Calculated properties

We ran DFT (PBEsol) on V$_{2}$Mo$_{2}$Al$_{3}$ (R$\bar{3}$m, no. 166) and found that its calculated band gap is 0.00 eV. When Fe$_{4}$CoAl(1 0 1) surface (P4/mmm, no. 123) (slab thickness = 10.7 Å) is calculated with HSE06 hybrid DFT, the calculated band gap is 0.00 eV.